Simulation summary

O vacancy–N complex near the amorphous Al2O3/bixbyite In2O3(001) interface, 5.2 Å into the amorphous Al2O3 from interface 1
functional: HISS
remark: one site in one model; shallow levels aren't counted; the passivant doesn't stay bonded at the defect; includes a wider rearrangement of the stack
stable charge with the Fermi level at the VBM of bixbyite In2O3: 4 e
stable charge with the Fermi level at the CBM of bixbyite In2O3: -1 e